First-principles data

| Crystal | Symmetry | Case | Functional | Remark | Specific surface energy [J/m^2] |
|---|---|---|---|---|---|
| Y4AsSe3 | P63/mmc | (0001) surface | DFT (PBEsol) | - | 1.17 |
| Ba4Sn3SbO12 | Im-3m | (100) surface | DFT (PBEsol) | - | 0.93 |
| Si2(CN2)N2 | Aea2 | (100) surface | r2SCAN+rVV10 | - | 1.50 |
| TmNb3O6 | P6_322 | (0001) surface | DFT (r2SCAN) | - | 1.76 |
| Ba4PdSb2 | I-42d | (211) surface | DFT (r2SCAN) | perhaps lowered by a distortion | 0.48 |
| Cu3NiO6 | Cmmm | (221) surface | DFT (r2SCAN) | - | 0.96 |
| Pd2TiO6 | P42/mnm | (111) surface | DFT (r2SCAN) | may be polar | 1.49 |
| HgInPb3Bi | P-6 | (12-30) surface | DFT (LDA) | - | 0.44 |
| Pt2GeP2S | Pm | (100) surface | DFT (r2SCAN) | - | 1.38 |
| BaGa4 | I4/mmm | (100) surface | r2SCAN+rVV10 | - | 0.92 |
| Ca2OBr2 | Ibam | (110) surface | DFT (r2SCAN) | - | 0.34 |
| Sc3Os3BeGe2 | P-62m | (11-21) surface | DFT (r2SCAN) | - | 2.10 |
| Ac5InTe4 | I4/m | (100) surface | r2SCAN+rVV10 | - | 0.75 |
| hexagonal BaZrSe3 | P63/mmc | (21-30) surface | r2SCAN+rVV10 | perhaps lowered by a distortion | 0.41 |
| TaAs4O8F | P4mm | (132) surface | DFT (r2SCAN) | perhaps lowered by a distortion | 0.50 |
| ordered In0.2Al0.8As | C222_1 | (510) surface | r2SCAN+rVV10 | - | 0.91 |